Relaxed structures from a DFT study of these cases, among others:
- the reaction OH(surface) + HCl(g) → Cl(surface) + H2O(g) on GaN(0001), with OH on three in four of the top Ga atoms and H2O on the rest, after replacing 1.0 OH per nm² by Cl
- the reaction OH(surface) + 1/2 Cl2(g) → Cl(surface) + 1/2 O2(g) + 1/2 H2(g) on GaN(0001), with OH on three in four of the top Ga atoms and H2O on the rest, after replacing 1.0 OH per nm² by Cl
- the reaction OH(surface) + HCl(g) → Cl(surface) + H2O(g) on GaN(0001), with OH on three in four of the top Ga atoms and H2O on the rest, after replacing 2.9 OH per nm² by Cl
- the reaction OH(surface) + 1/2 Cl2(g) → Cl(surface) + 1/2 O2(g) + 1/2 H2(g) on GaN(0001), with OH on three in four of the top Ga atoms and H2O on the rest, after replacing 2.9 OH per nm² by Cl
- the removal of one surface atom as GaCl3(g) on GaN(0001), with OH on three in four of the top Ga atoms and H2O on the rest, after replacing 2.9 OH per nm² by Cl
- the reaction OH(surface) + HCl(g) → Cl(surface) + H2O(g) on GaN(0001), with OH on three in four of the top Ga atoms and H2O on the rest, after replacing 5.7 OH per nm² by Cl
- the reaction OH(surface) + 1/2 Cl2(g) → Cl(surface) + 1/2 O2(g) + 1/2 H2(g) on GaN(0001), with OH on three in four of the top Ga atoms and H2O on the rest, after replacing 5.7 OH per nm² by Cl
- the removal of one surface atom as GaCl3(g) on GaN(0001), with OH on three in four of the top Ga atoms and H2O on the rest, after replacing 5.7 OH per nm² by Cl

They can include metastable forms and reference structures, such as a clean host or a free molecule. Learned potentials proposed many of the starting structures, and made any amorphous part.

The surface at one coverage (Cl9Ga48H15N48O3), relaxed in r2SCAN+rVV10 with the first 57 atoms held:
123
Lattice="11.0056 0 0 -5.5028 9.5311 0 0 0 31" pbc="T T F"
H 1.828 0.011 2
H -0.904 1.588 2.001
H 1.827 3.166 2.001
H 7.331 3.188 2
H 4.599 4.765 2.001
H 7.33 6.343 2
H 1.828 6.365 2.001
H -0.904 7.942 2.001
H 1.828 9.52 2.001
N 7.339 0.003 3.021
N 4.586 1.588 2.954
N 10.085 1.588 3.021
N 1.836 3.18 3.021
N 7.339 3.174 3.02
N -0.917 4.766 2.954
N 4.582 4.765 3.021
N -3.667 6.357 3.02
N 1.836 6.351 3.021
N -0.921 7.942 3.021
N 4.586 7.943 2.954
N -3.667 9.528 3.02
Ga 3.708 0.068 3.604
Ga 0.917 1.588 3.64
Ga 6.341 1.589 3.604
Ga 3.708 3.109 3.604
Ga -1.795 3.245 3.604
Ga 0.839 4.766 3.604
Ga 6.42 4.765 3.64
Ga -1.795 6.286 3.604
Ga 3.708 6.422 3.604
Ga 0.917 7.943 3.641
Ga 6.342 7.943 3.604
Ga 3.708 9.463 3.603
N 3.668 0 5.56
N 9.171 0 5.56
N 0.917 1.589 5.56
N 6.42 1.589 5.56
N -1.834 3.177 5.56
N 3.668 3.177 5.56
N 0.917 4.766 5.56
N 6.42 4.766 5.56
N -1.834 6.354 5.56
N 3.668 6.354 5.56
N -4.586 7.943 5.56
N 0.917 7.943 5.56
Ga 1.834 0 6.198
Ga 7.337 0 6.198
Ga -0.917 1.589 6.198
Ga 4.586 1.589 6.198
Ga 1.834 3.177 6.198
Ga 7.337 3.177 6.198
Ga -0.917 4.766 6.198
Ga 4.586 4.766 6.198
Ga -3.669 6.354 6.198
Ga 1.834 6.354 6.198
Ga -0.917 7.943 6.198
Ga 4.586 7.943 6.198
N 1.828 0 8.133
N -0.917 1.591 8.137
N 4.585 1.592 8.148
N 1.83 3.179 8.139
N 7.337 3.181 8.137
N -0.913 4.768 8.145
N 4.588 4.766 8.148
N -3.662 6.348 8.142
N 1.832 6.357 8.148
N -0.91 7.939 8.142
N 4.586 7.941 8.136
N 1.83 9.524 8.138
Ga 9.175 0.006 8.757
Ga 0.909 1.59 8.836
Ga 6.427 1.588 8.778
Ga -1.83 3.175 8.771
Ga 3.657 3.178 8.786
Ga 0.919 4.763 8.797
Ga 6.426 4.766 8.788
Ga -1.826 6.353 8.799
Ga 3.668 6.362 8.785
Ga -4.584 7.94 8.775
Ga 0.916 7.942 8.808
Ga -1.841 9.524 8.777
N 0.921 1.585 10.728
N 6.429 1.588 10.72
N -1.884 3.263 10.709
N 6.43 4.77 10.736
N 3.677 6.358 10.738
N -4.579 7.93 10.718
N -1.832 9.519 10.718
N 3.625 9.45 10.69
N 3.668 3.191 10.761
N 0.93 4.762 10.754
N -1.821 6.361 10.752
N 0.923 7.937 10.758
H 9.703 0.683 11.052
H -1.305 2.502 11.071
Ga 1.789 0.03 11.287
Ga 4.591 1.581 11.284
Ga 1.785 3.122 11.329
Ga 4.599 4.771 11.308
Ga 7.326 0.003 11.408
Ga 7.318 3.171 11.42
Ga -0.9 4.792 11.431
Ga -3.652 6.359 11.37
Ga 1.843 6.351 11.394
Ga 4.61 7.928 11.394
Ga -0.917 7.953 11.403
O 4.584 1.512 13.182
O 4.575 4.894 13.246
O -3.579 9.509 13.19
H 5.44 1.151 13.519
Cl -0.872 4.486 13.549
Cl 4.654 8.266 13.529
H -3.722 8.605 13.543
Cl 7.307 0.121 13.569
Cl 7.109 3.239 13.563
H 5.411 5.265 13.611
H 3.805 5.441 13.561
Cl 1.978 6.254 13.579
Cl 7.254 6.414 13.574
Cl -0.951 7.968 13.59
Cl 1.964 2.954 13.668
Ga 3.093 1.024 14.169
Cl 3.282 0.735 16.236

The surface at one coverage (Cl9Ga48H15N48O3), relaxed in r2SCAN+rVV10 with the first 57 atoms held:
123
Lattice="11.0056 0 0 -5.5028 9.5311 0 0 0 31" pbc="T T F"
H 1.828 0.011 2
H -0.904 1.588 2.001
H 1.827 3.166 2.001
H 7.331 3.188 2
H 4.599 4.765 2.001
H 7.33 6.343 2
H 1.828 6.365 2.001
H -0.904 7.942 2.001
H 1.828 9.52 2.001
N 7.339 0.003 3.021
N 4.586 1.588 2.954
N 10.085 1.588 3.021
N 1.836 3.18 3.021
N 7.339 3.174 3.02
N -0.917 4.766 2.954
N 4.582 4.765 3.021
N -3.667 6.357 3.02
N 1.836 6.351 3.021
N -0.921 7.942 3.021
N 4.586 7.943 2.954
N -3.667 9.528 3.02
Ga 3.708 0.068 3.604
Ga 0.917 1.588 3.64
Ga 6.341 1.589 3.604
Ga 3.708 3.109 3.604
Ga -1.795 3.245 3.604
Ga 0.839 4.766 3.604
Ga 6.42 4.765 3.64
Ga -1.795 6.286 3.604
Ga 3.708 6.422 3.604
Ga 0.917 7.943 3.641
Ga 6.342 7.943 3.604
Ga 3.708 9.463 3.603
N 3.668 0 5.56
N 9.171 0 5.56
N 0.917 1.589 5.56
N 6.42 1.589 5.56
N -1.834 3.177 5.56
N 3.668 3.177 5.56
N 0.917 4.766 5.56
N 6.42 4.766 5.56
N -1.834 6.354 5.56
N 3.668 6.354 5.56
N -4.586 7.943 5.56
N 0.917 7.943 5.56
Ga 1.834 0 6.198
Ga 7.337 0 6.198
Ga -0.917 1.589 6.198
Ga 4.586 1.589 6.198
Ga 1.834 3.177 6.198
Ga 7.337 3.177 6.198
Ga -0.917 4.766 6.198
Ga 4.586 4.766 6.198
Ga -3.669 6.354 6.198
Ga 1.834 6.354 6.198
Ga -0.917 7.943 6.198
Ga 4.586 7.943 6.198
N 7.338 0.009 8.123
N -0.903 1.597 8.137
N 1.838 3.176 8.139
N 7.336 3.181 8.136
N -0.919 4.772 8.146
N 4.587 4.756 8.146
N 1.835 6.359 8.135
N -0.915 7.944 8.141
N 4.585 7.943 8.132
N 4.578 1.574 8.152
N 7.326 6.354 8.151
N -3.67 9.521 8.156
Ga 0.932 7.948 8.73
Ga 3.667 9.53 8.738
Ga 0.933 1.588 8.79
Ga 6.424 1.59 8.824
Ga 3.671 3.169 8.793
Ga 9.164 3.178 8.767
Ga 0.927 4.773 8.755
Ga 6.419 4.761 8.81
Ga -1.846 6.364 8.782
Ga 3.668 6.359 8.833
Ga 6.4 7.937 8.825
Ga -1.838 9.519 8.81
N 9.263 0.016 10.669
N 0.945 1.595 10.737
N 6.421 1.582 10.726
N -1.835 3.181 10.725
N 0.881 4.71 10.697
N -1.853 6.371 10.733
N 3.663 6.351 10.722
N 0.854 8.105 10.663
N 3.658 3.16 10.77
N 6.433 4.746 10.773
N 6.391 7.944 10.782
N -1.837 9.507 10.792
H 1.059 9.098 10.876
H 8.317 0.133 11.036
H 1.451 5.489 11.043
H 1.564 7.545 11.139
Ga -0.88 1.608 11.287
Ga 4.641 1.57 11.295
Ga 7.323 3.108 11.345
Ga -0.946 4.785 11.295
Ga 4.548 4.807 11.265
Ga 1.841 3.165 11.434
Ga 7.309 6.353 11.419
Ga -0.938 7.915 11.434
Ga 4.509 7.888 11.401
Ga -3.689 9.519 11.427
O 9.869 1.708 13.151
O -1.084 4.6 13.159
O 7.426 3.123 13.278
Cl -0.36 7.606 13.521
Cl 4.048 8.17 13.534
Cl 1.742 0.087 13.581
H 10.054 0.882 13.637
Cl 4.746 1.443 13.635
Cl 1.685 3.43 13.571
Cl 4.548 4.887 13.598
H -0.96 5.435 13.649
Cl -3.579 6.333 13.6
Ga 9.132 3.17 14.046
Ga 5.904 3.261 14.297
Cl -1.529 3.14 16.113
Cl 6.002 3.315 16.394

The surface at one coverage (Cl9Ga48H15N48O3), relaxed in r2SCAN+rVV10 with the first 57 atoms held:
123
Lattice="11.0056 0 0 -5.5028 9.5311 0 0 0 31" pbc="T T F"
H 1.828 0.011 2
H -0.904 1.588 2.001
H 1.827 3.166 2.001
H 7.331 3.188 2
H 4.599 4.765 2.001
H 7.33 6.343 2
H 1.828 6.365 2.001
H -0.904 7.942 2.001
H 1.828 9.52 2.001
N 7.339 0.003 3.021
N 4.586 1.588 2.954
N 10.085 1.588 3.021
N 1.836 3.18 3.021
N 7.339 3.174 3.02
N -0.917 4.766 2.954
N 4.582 4.765 3.021
N -3.667 6.357 3.02
N 1.836 6.351 3.021
N -0.921 7.942 3.021
N 4.586 7.943 2.954
N -3.667 9.528 3.02
Ga 3.708 0.068 3.604
Ga 0.917 1.588 3.64
Ga 6.341 1.589 3.604
Ga 3.708 3.109 3.604
Ga -1.795 3.245 3.604
Ga 0.839 4.766 3.604
Ga 6.42 4.765 3.64
Ga -1.795 6.286 3.604
Ga 3.708 6.422 3.604
Ga 0.917 7.943 3.641
Ga 6.342 7.943 3.604
Ga 3.708 9.463 3.603
N 3.668 0 5.56
N 9.171 0 5.56
N 0.917 1.589 5.56
N 6.42 1.589 5.56
N -1.834 3.177 5.56
N 3.668 3.177 5.56
N 0.917 4.766 5.56
N 6.42 4.766 5.56
N -1.834 6.354 5.56
N 3.668 6.354 5.56
N -4.586 7.943 5.56
N 0.917 7.943 5.56
Ga 1.834 0 6.198
Ga 7.337 0 6.198
Ga -0.917 1.589 6.198
Ga 4.586 1.589 6.198
Ga 1.834 3.177 6.198
Ga 7.337 3.177 6.198
Ga -0.917 4.766 6.198
Ga 4.586 4.766 6.198
Ga -3.669 6.354 6.198
Ga 1.834 6.354 6.198
Ga -0.917 7.943 6.198
Ga 4.586 7.943 6.198
N 7.344 0.006 8.13
N -0.905 1.593 8.15
N 4.583 1.573 8.146
N 1.834 3.172 8.139
N 7.34 3.178 8.136
N 4.588 4.753 8.133
N 1.83 6.358 8.129
N 7.328 6.36 8.146
N -0.915 7.944 8.142
N 4.585 7.948 8.133
N -0.923 4.77 8.151
N -3.671 9.528 8.161
Ga 0.932 7.946 8.731
Ga 0.93 1.591 8.806
Ga 6.425 1.589 8.826
Ga 3.672 3.167 8.785
Ga 9.163 3.175 8.776
Ga 0.928 4.772 8.751
Ga 6.419 4.763 8.794
Ga -1.848 6.367 8.782
Ga 3.667 6.354 8.814
Ga 6.401 7.94 8.823
Ga -1.836 9.524 8.807
Ga 3.669 9.526 8.763
N 9.267 0.01 10.72
N 6.426 1.581 10.728
N 3.661 3.156 10.743
N 0.883 4.712 10.691
N 6.433 4.754 10.736
N 3.65 6.343 10.688
N -1.857 6.377 10.738
N 0.851 8.1 10.667
N 0.938 1.604 10.769
N -1.835 3.179 10.751
N 6.392 7.947 10.781
N -1.834 9.516 10.782
H 1.059 9.093 10.879
H 1.458 5.49 11.032
H 8.314 0.127 11.069
H 1.562 7.536 11.138
Ga -0.883 1.614 11.324
Ga 4.642 1.579 11.298
Ga 7.304 3.124 11.336
Ga -0.938 4.792 11.289
Ga 4.539 4.807 11.256
Ga 1.861 3.179 11.439
Ga 7.299 6.347 11.405
Ga -0.945 7.928 11.431
Ga 4.511 7.853 11.395
Ga -3.682 9.519 11.432
O -1.043 4.706 13.163
O 4.667 4.739 13.151
O 7.315 3.258 13.262
Cl -0.409 7.683 13.539
Cl 1.833 0.051 13.582
Cl 4.744 1.587 13.632
Cl 9.871 1.552 13.617
Cl 1.804 3.548 13.567
H -0.859 5.568 13.592
H 4.482 5.609 13.567
Cl 7.341 6.293 13.611
Cl 4.112 7.765 13.559
Ga 5.708 3.578 14.143
Ga 8.908 3.544 14.151
Cl -1.904 3.88 16.212
Cl 5.586 3.926 16.209
